Computed values

## BeMg<sub>3</sub>STe<sub>3</sub> (R3m, #160)
B3LYP results
stiffness matrix element C33: 79.89 GPa
stiffness matrix element C44: 18.74 GPa
ν<sub>VRH</sub>: 0.291
longitudinal sound velocity v<sub>l</sub> (polycrystalline): 4.444 km s⁻¹
aggregate shear-wave velocity V<sub>S</sub>: 2.412 km s⁻¹
Debye temperature from elastic constants: 262.2 K